Computed values

| Crystal | System | Theory | Remark | Result |
|---|---|---|---|---|
| amorphous HfO2 with 6.7 OH per 100 Å² of surface | reaction [C2H5O]* + HfI4 → I* + [C2H5O]HfI3 at a full inhibitor layer of ethanol (bound by EtOH + OH* → C2H5O* + H2O; 5.9 per nm²), less one molecule per cell,, slab cell with a surface area of 1.19 nm² | HSE06-D3(BJ)//r2SCAN+rVV10 | not checked against measurements; in the adsorbed product the ligand only bridges to the surface; one patch of a glass that a learned potential made | reaction energy before product desorption, relative to the separated reactants -1.96 eV |
| BCl3* → BCl2* + Cl* on Mo(111) | - | rev-vdW-DF2 | not checked against measurements | reaction energy at infinite separation of the adsorbed species -0.47 eV |
| the reaction CH2C(O)CHCC(CC)CC* → CH2C(O)CHCC(C)CC* + C* on Ru(10-11) | - | optB88-vdW//rev-vdW-DF2 | not checked against measurements | reaction energy at infinite separation of the adsorbed species -0.64 eV |
| hydroxylated monoclinic ZrO2(-111), with 4.5 bridging OH per nm² | reaction [C2H3O2]* + MoO2Cl2 → Cl* + [C2H3O2]MoO2Cl* at a full inhibitor layer of acetic acid (bound by AcOH + OH* → C2H3O2* + H2O; 4.5 per nm²), less one molecule per cell,, 1.33 nm² cell | r2SCAN+rVV10 | not checked against measurements; in the adsorbed product the ligand only bridges to the surface | reaction energy before product desorption, relative to the separated reactants -0.67 eV |
| reaction AlH3(N(CH3)3)* → AlH3* + N(CH3)3* on Al-terminated θ-CuAl2(001) | - | optB88-vdW//rev-vdW-DF2 | this method puts whole depositions too far uphill | reaction energy at infinite separation of the adsorbed species 0.20 eV |
| methyl-terminated OSG (SiCOH) with Me/Si ≈ 0.33 (Si30C10O55H30 cell) | reaction Si-O + H2 → Si-H + H-O of one molecule with one Si-O bond, for one representative 1.6 Å Si–O bond, attacked Si coordinated by 4 O, leaving O by 2 Si, Si–O–Si angle 164° | r2SCAN on r2SCAN+rVV10 geometries | the same calculation in r2SCAN+rVV10 missed its lab check on reaction energies; the glass is a bond-switching model | E(product) − E(empty glass) − E(free molecule) 1.37 eV |
| fluorinated silicate glass (SiOF) containing 7 at.% F (Si36F8O68 cell) | reaction Si-F + HCl → Si-Cl + HF of one molecule with one Si-F bond, one typical 1.57 Å Si–F bond, bonded neighbours: 1 F and 3 O for the target Si, 1 Si for the outgoing F | PBE0-D3(BJ) on r2SCAN+rVV10 geometries | the same calculation in r2SCAN+rVV10 missed its lab check on reaction energies; the glass is a bond-switching model | reaction energy (relative to the gas-phase molecule and pristine glass, by-product in the gas phase, negative if exothermic) 0.54 eV |
| reaction Ti(N(CH3)2)* → Ti* + N(CH3)2* on Si-terminated C54-TiSi2(111) | - | RPBE//rev-vdW-DF2 | this method puts whole depositions too far uphill | reaction energy at infinite separation of the adsorbed species 0.80 eV |
| step in which adsorbed CH3CC and adsorbed O react to give adsorbed CH2CC and adsorbed OH on W(110) | - | RPBE//rev-vdW-DF2 | not checked against measurements | reaction energy at infinite separation of the adsorbed species 1.52 eV |
| NH2/NH-terminated amorphous Si3N4 (4.3 NH2/nm², 4.3 NH/nm²) | reaction BuSH → SBu* + H* (by S-H scission, opening one of the surface's Si-N bonds; BuSH = butanethiol), slab cell with a surface area of 1.16 nm² | ωB97M-V//r2SCAN+rVV10 | not checked against measurements; its edge-sharing tetrahedra may be unusually reactive; one patch of a glass that a learned potential made; the slab has a lower form | reaction energy before product desorption, relative to the separated reactants -0.73 eV |
| the reaction CH3C(CH3)NCHC* → CH3C(CH2)NCHC* + H* on Si-terminated CoSi2(111) | - | RPBE//rev-vdW-DF2 | not checked against measurements | reaction energy at infinite separation of the adsorbed species 0.56 eV |
| alpha-cristobalite SiO2 (101) surface, single silanol coverage 4.9 /nm² | reaction O-SiMe2(NMe2)* + O → O-SiMe(NMe2)(CH2)* + OH (hydrogen abstraction by a radical; following O-H* + SiMe2(NMe2)2 → O-SiMe2(NMe2)* + HNMe2; the grafted Si is bonded to one O of the surface), lateral cell area of 1.63 nm² | RPBE//r2SCAN+rVV10 | not checked against measurements | reaction energy from separated reactants to separated products -0.05 eV; energy of the separated products relative to the separated reactants, at the best site found -0.17 eV |
| reaction Rh(acac)(cod)* + O* → Rh(cod)* + CH3C(O)2CHC(CH3)O* on Rh(111) | acac: acetylacetonate, cod: 1,5-cyclooctadiene | r2SCAN+rVV10//rev-vdW-DF2 | this method puts whole depositions too far uphill; the slab's lower magnetic state isn't used | reaction energy at infinite separation of the adsorbed species 1.10 eV |
| Si(100)-(2×1):H with one H per dimer atom | reaction SiH2I2 → SiH2I* + I* (opening one of the surface's Si-Si bonds), slab cell with a surface area of 1.18 nm² | ωB97M-V//r2SCAN+rVV10 | not checked against measurements | reaction energy before product desorption, relative to the separated reactants -0.46 eV |
| the reaction SiBr3I* → SiBr3* + I* on Si-terminated hexagonal MoSi2(10-11) | - | rev-vdW-DF2 | not checked against measurements; the surface itself rearranges | reaction energy at infinite separation of the adsorbed species -1.22 eV |
| clean TiN (100) facet | reaction [CH3O]* + Ru(EtCp)2 → EtCp* + [CH3O]Ru(EtCp)* (Ru(EtCp)2 = bis(ethylcyclopentadienyl)ruthenium) at a full inhibitor layer of trimethoxy(phenyl)silane (bound by SiPh(OMe)3 → SiC8H11O2* + CH3O*; 1.1 per nm²), less one molecule per cell,, slab cell with a surface area of 1.78 nm² | r2SCAN+rVV10 | not checked against measurements | reaction energy before product desorption, relative to the separated reactants 0.48 eV |
| the reaction CH* → C* + H* on Hf/N-terminated HfN(100) | - | r2SCAN+rVV10//rev-vdW-DF2 | not checked against measurements; the program warned about an electronic state | reaction energy at infinite separation of the adsorbed species -0.04 eV |
| bond cleavage in CHOH* yielding COH* + H* on ε-TaN(10-11) terminated by N atoms | - | rev-vdW-DF2 | not checked against measurements | reaction energy at infinite separation of the adsorbed species -0.45 eV |
| amorphous Si40O70 (SiOₓ, x = 1.75) | reaction Si-O + HF → Si-F + H-O of one molecule with one Si-O bond, typical-bond average, N = 3 | r2SCAN+rVV10 | this method missed its lab check on reaction energies; the glass is a bond-switching model; at some sites the attacked bond doesn't fully break | E(product) − E(empty glass) − E(free molecule) 0.48 eV |
| reaction Ti(C6H6)* → Ti(cyclo[CCHCHCHCHCH])* + H* on Al-terminated Al3Ti(110) | - | RPBE//rev-vdW-DF2 | this method puts whole depositions too far uphill | reaction energy at infinite separation of the adsorbed species 0.98 eV |
| the reaction CH2NC* → CH2* + CN* on Co/Si-terminated CoSi(100) | - | r2SCAN+rVV10//rev-vdW-DF2 | not checked against measurements; the slab's lower magnetic state isn't used | reaction energy at infinite separation of the adsorbed species -0.08 eV |
| Cl–Si bond cleavage in adsorbed SiCl, leaving Cl* and Si*, on tetragonal WSi2(112) with Si termination | - | rev-vdW-DF2 | not checked against measurements | reaction energy at infinite separation of the adsorbed species -0.58 eV |
| CH3C(CH2)(CH3)NH2* → CH3C(CH)(CH3)NH2* + H* on Cu(111) | - | RPBE//rev-vdW-DF2 | not checked against measurements | reaction energy at infinite separation of the adsorbed species 0.77 eV |
| the reaction H2* → 2 H* on Ir(111) precovered with 6.8 I per nm² | 1.03 nm² cell | r2SCAN+rVV10//rev-vdW-DF2 | not checked against measurements; an adsorbed state may be short-lived | reaction energy at infinite separation of the adsorbed species -0.13 eV |